Compound, Space group, System, Method, Result
nickel monoxide, "R-3m, No. 166", +3.6% [11-20]/[1-100] shear strain, rigid-ion Morse (force field), max. Γ phonon freq. (computed cell) 723.6 cm-1; strain energy 4.319 meV per atom; shear stress 4.181 GPa
Si, Pm-3m, -, PET-OMat-S (machine-learned potential), max. Γ phonon freq. (computed cell) 198.4 cm-1
AuFeOS, Cmme, -, SevenNet-0 (machine-learned potential), max. Γ phonon freq. (computed cell) 291.4 cm-1
ordered Na0.5Li0.5Se, "P-3m1, No. 164", -, PET-OMAD-S+D3(BJ) (machine-learned potential), max. Γ phonon freq. (computed cell) 295.5 cm-1; relative energy vs. P63/mmc ordering -0.002 meV per atom
N-phase sodium niobium oxide, -, -, DFT (PBE), max. Γ phonon freq. (computed cell) 882.6 cm-1
Mg2RuO4, "Cmce, No. 64", -, SevenNet-0 (machine-learned potential), max. Γ phonon freq. (computed cell) 635.4 cm-1
LaLuAl2O6, "Pmma, No. 51", "Pmma site ordering, fraction of unlike pairs = 67%", SevenNet-0+D3(BJ) (machine-learned potential), max. Γ phonon freq. (computed cell) 752.5 cm-1; relative energy vs. Imm2 ordering 10.71 meV per atom
copper(II) oxide, "R-3m, No. 166", keeping the NiO lattice, SevenNet-0 (machine-learned potential), max. Γ phonon freq. (computed cell) 313.0 cm-1